We ran optB88-vdW//rev-vdW-DF2 on NH* + * → H* + N* on Ru(10-11), with * a surface site (remark: not checked against measurements) and found that its reaction energy at infinite separation of the adsorbed species is 0.03 eV.
We ran optB88-vdW//rev-vdW-DF2 on the bond scission of adsorbed CH2CHO that gives CHCHO* and H* on molybdenum (321) (remark: not checked against measurements) and found that its reaction energy at infinite separation of the adsorbed species is -0.47 eV.